Simulation summary

r2SCAN meta-GGA run on BaMg2As2 (space group I4/mmm) finished: E_form = -1.12 eV per atom
G0W0@r²SCAN run on Ba2AlSbO6 (space group Fm-3m) finished: min. Eg^dir (G0W0, r2SCAN start) = 3.94 eV, r2SCAN-based G0W0 direct–fundamental gap difference = 0.00 eV
GGA-PBEsol run on SrHgTl2 (space group P4/mmm) finished: E_form = -0.33 eV per atom
a learned potential, at 300 K with vibrations, on a structure that the potential relaxed and DFT didn't run on K2P3 (space group Fmmm) finished: finite-temperature volume V at 300 K (MLIP, vibrations included) = 28.48 Å³/atom